Formula & Symmetry & Method & Lowest Γ-point phonon frequency excluding acoustic modes (imaginary reported as negative) [cm^-1] \\
\hline
ordered Ba$_{0.5}$Ca$_{0.5}$ZrO$_{3}$ & No. 225 & SevenNet-0 (machine-learned potential) & -175.9 \\
Zr$_{4}$IrCu$_{3}$ & No. 123 & RPBE & 20.80 \\